gaseous Se(SH)2⁻, doublet, anion of: bis(sulfanyl)selenium; ωB97X-D3(BJ); stockholder (Hirshfeld) charge on Se: -0.27 e; stockholder (Hirshfeld) charge on each SH fragment: -0.36 e; Hirshfeld spin density on Se: 0.52; Hirshfeld spin population on each sulfanyl ligand: 0.24
amorphous InGaZnO4 of low density (5.24 g/cm³), H that isn't a hydroxyl's at interstitial H (charge 0; with a neutral H atom or a hole on O); LAK on r2SCAN geometries (remark: a learned potential made the glass; such forms are almost never the stable ones; some sites ionize in HSE06); mean ¹H A_iso over 7 sites: 942 MHz; minimum isotropic ¹H HFCC across 7 sites: 695 MHz; ¹H isotropic hyperfine parameter (upper end of the range over 7 sites): 1220 MHz; spread (1 s.d.) of the isotropic hyperfine constant a_iso of ¹H among 7 sites: 201 MHz
the aqueous conversion of [Fe(C2H4NO2)(H2O)4]²⁺ (octahedral, sextet, ligand bound by 1 O on N and 1 carbonyl O, protonated at amide N) to [Fe(C2H4NO2)(H2O)5]²⁺ (pentagonal bipyramidal, sextet, ligand bound by 1 O on N and 1 carbonyl O, protonated at amide N), balanced by liquid water; ligand, in any protonation state: acetohydroxamate; PBE0-D3(BJ)/SMD//B3LYP-D4 with no outer waters (remark: not checked against measurements); Gibbs energy change under standard-state conditions at 25 °C: 26.3 kJ/mol
Si(001)-(2×1) slab with the remaining surface sites passivated by hydrogen, band of the rock of SiH2 bonded to two Si (one mode per cell) at the reacting site before the step Cl* + H* → HCl(g) (with one atom from each of two neighbouring top atoms that aren't dimerised (SiH-Cl and SiH-H); each site atom also has an outer H), cell covering 2.4 square nanometres; DFT-PBEsol (remark: not checked against measurements; less sure, as it couples to atoms that were held); out-of-plane IR intensity per cell: 0.0 km/mol